Computed values

HSE12s gives a (001) film of MgPd₂As (about 8 Å thick (on the ordered crystal's own axes), with Cd for the outermost Mg) a calculated band gap of 0.0 eV.
DFT (LDA) gives In₂Te₄S (C2/m) (remark: doubtful: it includes the strain energy of another functional's geometry) an alloy formation enthalpy from the C2/m parent compounds In₂Te₅ and In₂S₅ of 82.24 meV atom⁻¹.
DFT-HSE06 predicts that Li substituting for Cu in delafossite LaCuO2 (R-3m) (1 in 8) has a calculated largest energy gap near the Fermi level of 3.885 eV and a calculated highest occupied to lowest unoccupied eigenvalue gap of 3.885 eV.
DFT-PBEsol gives ordered Cd₀.₂Hg₀.₂Mg₀.₃Zn₀.₃Se (Pm) a reciprocal of the direction-averaged inverse hole effective mass of 0.168 m0, a median of the optical transition energies of 4.747 eV and an alloy formation enthalpy from the R3m parent compounds CdHgZn₃Se₅ and CdHgMg₃Se₅ of 4.856 meV atom⁻¹.
PET-MAD-S 1.6 (machine-learned potential) predicts that a neutral rhodium-on-zinc antisite (Rh_{Zn}) in ScRhZn₄ (F4̄3m) (24-atom cell, from the pure elements) has an E_f of -0.4 eV.
BLYP gives the (11-20) surface of CdCo2F6 (P-31m) (10.3 Å film) a maximum local spin moment of 2.660 Bohr magnetons.
HSE06+D3(BJ) gives PtSSe (Cm) a heat of formation of -0.5 eV atom⁻¹.
PET-OMat-S (machine-learned potential) gives YbAgIn2 (Cmcm) a volume per atom of 23 Å^3/atom.
DFT-HSE06 predicts that TaPt2Se3Te3 (Cm) has a D(E) averaged from about 0.2 eV below to about 0.2 eV above EF of 0.362 states/eV per atom.
AM05 gives the BaScCuTe₃ (010) surface (P2₁/m) (8.5 Å film) a valence band maximum below the vacuum level of 4.5 eV.
DFT-HSE06 predicts that the SrMg₂Rh₂ (100) surface (P4/mbm) (3.9 Å film) (remark: doubtful: it includes the strain energy of another functional's geometry) has a γ_surf of 1.1 J m-2.
optB88-vdW gives a neutral Ca vacancy in Ca2ZnSn (P4/mmm) (32-atom cell) a D(E) averaged from about 0.4 eV below to about 0.4 eV above EF of 0.399 states/eV per atom.